DFT results

Compound & Symmetry & Functional & Result \\
\hline
orthorhombic NbO6RbTe & #74 & r2SCAN+rVV10 & enthalpy of formation -2.11 eV per atom \\
rhombohedral FeO3Y & #161 & r2SCAN & net magnetic moment μ 0.00 μB per atom \\
CuCrF6 & R-3 & r2SCAN+U & atomic volume 11.1 Å^3/atom \\
monoclinic BaMn3S4 & #13 & PBE & net magnetic moment μ 0.00 μB per atom \\